Computed values

Crystal	Space group	Theory	ε1 at 633 nm	Imaginary part of the dielectric constant at a wavelength of 633 nm
Cu2PtSi	Immm	r2SCAN	-4.0	18
orthorhombic LaYRhGa	Amm2, orthorhombic	r2SCAN	0.14	18
Pd5Pt6In	Immm	r2SCAN	-18	20
orthorhombic Zr6Co2Ir	Immm, orthorhombic	r2SCAN	2.5	28
tetragonal Sr2IrZn7	P-4m2, tetragonal	r2SCAN	-12	13
tetragonal Ca2ZrPt7P3	I-4m2, tetragonal	r2SCAN	1.7	20
L10 CoNi	P4/mmm	r2SCAN	-8.9	23
Sr2PdPt4Ga3	P-4m2	r2SCAN	-5.3	15
YRh5In4	P4/mmm	r2SCAN	0.54	16
orthorhombic Sr2Cu5Ge3	Ibam, orthorhombic	r2SCAN	-7.5	13
rhombohedral Zr2C	R-3m, rhombohedral	r2SCAN	0.10	12
ScCuAu2	Pmmn	r2SCAN	-6.1	12
monoclinic Rh2IrSe6	C2/m, monoclinic	r2SCAN	19	19
tetragonal LiAg	I41/amd, tetragonal	r2SCAN	-16	7.5
tetragonal Pt15AgZn4	P4/mmm, tetragonal	r2SCAN	-12	23
rhombohedral HgGaSbTe	R3m, rhombohedral	r2SCAN+rVV10	11	14